Computed values

When the reaction TiI4 → TiI3* + I* at a full inhibitor layer of aniline (bound by aniline → C6H6N* + ½ H2; 4.5 per nm²) on bare (100) face of TiN (cell footprint 1.78 nm²) is calculated with optB88-vdW//r2SCAN+rVV10 (remark: not checked against measurements), the reaction energy with the products still adsorbed, referenced to the separated reactants is 0.58 eV.
When the reaction InCp → In* + C5H5* (InCp = (cyclopentadienyl)indium) at a full inhibitor layer of aniline (bound by aniline → C6H6N* + ½ H2; 2.6 per nm²), less one molecule per cell, on bare Mo(110) (1.54 nm² cell, gas at 10 Pa) is calculated with transition-state theory on optB88-vdW//r2SCAN+rVV10 (remark: not checked against measurements; with estimated vibrations), the E$_a$(from adsorbed state, 250 °C) in the Arrhenius rate law is 0.61 eV, the common logarithm of the forward reaction rate coefficient (per second, from the adsorbed state) at 250 °C is 7.3, the log10(k$_{rev}$/s⁻¹) at 250 °C is 9.1 and the log10 of the one-way (forward) rate per site in s⁻¹ at 250 °C, with no reverse reaction is 4.2.
We ran transition-state theory on optB88-vdW//r2SCAN+rVV10 on (1-ethyl-1,4-cyclohexadiene)(ethylbenzene)ruthenium adsorbed on a full inhibitor layer of (dimethylamino)trimethylsilane (bound by SiMe3(NMe2) → SiC5H14N* + ½ H2; 1.9 per nm²) on bare Ru(0001) (1.57 nm² cell) (remark: not checked against measurements; with estimated vibrations) and found that its Arrhenius E$_{des}$ for intact molecular desorption at 250 °C is 0.83 eV, its base-10 logarithm of the rate constant for desorption of the intact molecule in s⁻¹ at 150 °C is 9.1, its base-10 logarithm of the rate constant for desorption of the intact molecule in s⁻¹ at 250 °C is 11.0 and its base-10 logarithm of the rate constant for desorption of the intact molecule in s⁻¹ at 350 °C is 12.3.
When the reaction Mo(cht)(CO)3 → C10H7MoO3* + H* (by C-H scission; Mo(cht)(CO)3 = tricarbonyl(cycloheptatriene)molybdenum) at a full inhibitor layer of butanal (bound by butanal → C4H7O* + ½ H2; 4.0 per nm²), less one molecule per cell, on clean W(110) (cell footprint 1.48 nm²) is calculated with r2SCAN+rVV10 (remark: not checked against measurements; the inhibitors move aside, over an unknown barrier), the TS energy relative to separated reactants is -0.07 eV, the activation energy E$_a$ referenced to the adsorbed state is 3.13 eV and the shift of the transition-state energy by the inhibitor, inhibited less uninhibited surface, each at its best site is 6.05 eV.
We ran r2SCAN+rVV10 on the reaction CoCp(CO)2 → Co(C5H5)(CO)* + CO (CoCp(CO)2 = dicarbonyl(cyclopentadienyl)cobalt) at a full inhibitor layer of acetic acid (bound by AcOH + OH* → C2H3O2* + H2O; 0.7 per nm²) on amorphous SiO$_2$ with a methylated surface, used as a model of SiOCH, having 2.8 Si-CH$_3$ and 1.4 OH per square nanometer (cell footprint 1.45 nm²) (remark: one patch of a glass that a learned potential made; the slab may have a lower form) and found that its q$_{Bader}$ of the reacting O atom at the transition state is -1.66 e, its q$_{Bader}$ of the reacting Co atom at the transition state is 0.77 e and its q$_{Bader}$ of the reacting C atom at the transition state is 1.08 e.
We ran transition-state theory on optB88-vdW//r2SCAN+rVV10 on the reaction SiMe3(NMe2) → SiC4H12N* + CH3* (SiMe3(NMe2) = (dimethylamino)trimethylsilane) on bare amorphous Al2O3 (1.11 nm² cell, gas at 10 Pa) (remark: r2SCAN+rVV10 missed its lab check on sticking probabilities; one patch of a glass that a learned potential made; the product can fall back, so it assumes a further step that takes 1 s) and found that its log10 of the site-normalised net rate (s⁻¹) at 150 °C, parallel reactions not considered is -0.3, its log10 of the site-normalised net rate (s⁻¹) at 250 °C, parallel reactions not considered is 2.0, its log10 of the site-normalised net rate (s⁻¹) at 350 °C, parallel reactions not considered is 3.0 and its log10 of the site-normalised net rate (s⁻¹) at 450 °C, parallel reactions not considered is 1.1.
When the reaction Ge2H6 → GeH2(GeH3)* + H* (opening one of the surface's Si-Si bonds) on Si(110):H with one Si–H bond per top-layer atom (1.25 nm² supercell, gas pressure 10 Pa) is calculated with transition-state theory on HSE06-D3(BJ)//r2SCAN+rVV10 (remark: r2SCAN+rVV10 missed its lab check on sticking probabilities; a higher saddle may lie on the way; other bonds change too), the E$_a$(from adsorbed state, 250 °C) in the Arrhenius rate law is 2.25 eV, the common logarithm of the forward reaction rate coefficient (per second, from the adsorbed state) at 250 °C is -9.7, the log10(k$_{rev}$/s⁻¹) at 250 °C is -1.1 and the log10 of the one-way (forward) rate per site in s⁻¹ at 250 °C, with no reverse reaction is -18.2.
When the reaction TiBr4 → TiBr3* + Br* at a full inhibitor layer of butanethiol (bound by BuSH → C4H9S* + ½ H2; 6.1 per nm²) on clean Cu(111) (cell footprint 1.48 nm²) is calculated with optB88-vdW//r2SCAN+rVV10 (remark: not checked against measurements; a product has no bond to the surface, and might desorb; includes a rearrangement of the surface; the inhibitors move aside, over an unknown barrier), the reaction energy with the products still adsorbed, referenced to the separated reactants is -0.70 eV.
When the reaction [C2H5S2]* + Ru(tmm)(CO)3 → [C2H5S2]Ru(tmm)(CO)2* + CO (Ru(tmm)(CO)3 = tricarbonyl(trimethylenemethane)ruthenium) at a full inhibitor layer of 1,2-ethanedithiol (bound by ethanedithiol + NH2* → C2H5S2* + NH3; 3.4 per nm²) on amorphous Si$_3$N$_4$ with 4.3 NH$_2$ and 4.3 NH per 100 Å² of surface (cell footprint 1.16 nm²) is calculated with optB88-vdW//r2SCAN+rVV10 (remark: not checked against measurements; an unconfirmed saddle; its edge-sharing tetrahedra may be unusually reactive; one patch of a glass that a learned potential made; the reference layer relaxed to a lower form; the slab has a lower form), the TS energy relative to separated reactants is 0.90 eV.
When the reaction O-H* + HfCp(OMe)3 → O-Hf(C5H5)(OMe)2* + MeOH (HfCp(OMe)3 = (cyclopentadienyl)trimethoxohafnium) at a full inhibitor layer of butanethiol (bound by BuSH + OH* → C4H9S* + H2O; 3.3 per nm²) on amorphous HfO2 with 6.7 OH per nm² (1.19 nm² cell) is calculated with r2SCAN+rVV10 (remark: not checked against measurements; a surface atom is drawn up, over an unknown barrier; one patch of a glass that a learned potential made), the reaction energy with the products still adsorbed, referenced to the separated reactants is 0.06 eV and the ΔE$_r$ for non-interacting reactants going to non-interacting products is 0.73 eV.
When the reaction RuCp2 → Ru(C5H5)* + C5H5* (RuCp2 = bis(cyclopentadienyl)ruthenium) on model ruthenium native oxide, disordered RuO$_2$ on Ru(0001), OH density 3.8 per nm² (1.57 nm² supercell, gas pressure 10 Pa) is calculated with transition-state theory on rev-vdW-DF2//r2SCAN+rVV10 (remark: this method missed its lab check on sticking probabilities; a lower path may exist; a structure isn't fully relaxed; its electronic state is in doubt; one patch of a glass that a learned potential made; the saddle may be that of another motion), the E$_a$(from adsorbed state, 250 °C) in the Arrhenius rate law is 1.59 eV, the common logarithm of the forward reaction rate coefficient (per second, from the adsorbed state) at 250 °C is -1.6, the log10(k$_{rev}$/s⁻¹) at 250 °C is 4.9 and the log10 of the one-way (forward) rate per site in s⁻¹ at 250 °C, with no reverse reaction is -6.6.
When the reaction MoOCl3* + H2 → MoHOCl2* + HCl on amorphous Ta$_2$O$_5$ with 4.7 OH per square nanometre, following O-H* + MoOCl$_4$ → O-MoOCl$_3$* + HCl (1.27 nm² supercell, gas pressure 10 Pa) is calculated with transition-state theory on rev-vdW-DF2//r2SCAN+rVV10 (remark: not checked against measurements; a lower path may exist; one patch of a glass that a learned potential made; the precursor's own reaction is doubtful; the slab has a lower form), the log10 of the site-normalised net rate (s⁻¹) at 150 °C, parallel reactions not considered is -9.1, the log10 of the site-normalised net rate (s⁻¹) at 250 °C, parallel reactions not considered is -6.9, the log10 of the site-normalised net rate (s⁻¹) at 350 °C, parallel reactions not considered is -5.4 and the log10 of the site-normalised net rate (s⁻¹) at 450 °C, parallel reactions not considered is -4.3.